| formula | space group | system | functional | remark | result |
|---|---|---|---|---|---|
| ordered In0.25Ga0.75Sb | I-42m | - | DFT (PBEsol) | - | volume 30.0 Å³/atom |
| Mg2In3 | R-3m | - | DFT (r2SCAN) | - | energy of formation -0.09 eV/atom |
| Zn3S2Te | I-4m2 | - | PET-OMat-S (machine-learned potential) | - | volume 23.1 Å³/atom |
| BaCaBiAsO6 | R3 | lattice parameters set to BaCaBiSbO6 values | DFT (PBEsol) | without LO-TO splitting | top optical phonon 592 cm-1 |
| Y2Sc2Se3S | Pm | - | MACE-MPA-0 (machine-learned potential) | - | shear modulus (Hill average) 49.35 GPa; Young's modulus (Hill average) 123.2 GPa; highest zone-centre vibration of the computed cell 291.6 cm⁻¹; energy of mixing from YScSe2 and YScS2 in the R3m structure -16.59 meV/atom; Poisson's ratio (Hill average) 0.248; longitudinal speed of sound in a polycrystal 5.379 km/s |
| Cd2Be4S3Se3 | P3m1 | - | PET-MAD-S 1.6 (machine-learned potential) | - | lowest optical phonon at the zone centre (negative if imaginary) 34.79 cm⁻¹ |
| ordered Sc0.2Ga0.8N | I4/m | - | DFT (r2SCAN) | - | energy of formation -0.56 eV/atom |
| Ca3Sb2S4Te2 | R-3m | - | SCAN+rVV10 | doubtful: it includes the strain energy of another functional's geometry | energy of formation -1.42 eV/atom |